cubic MgO (magnesium oxide) [Fm-3m, cubic], Sc_Mg–Li_Mg complex, Q = +1, S = 1/2, point group ~Cs; r2SCAN on HSE06 geometries (remark: HSE06, which gave the structure, may spread the hole too far); integrated spin density summed over all Li sites 0.00 electrons; integrated spin density summed over all Mg sites -0.03 electrons; integrated spin density summed over all O sites 1.04 electrons; integrated spin density summed over all Sc sites 0.00 electrons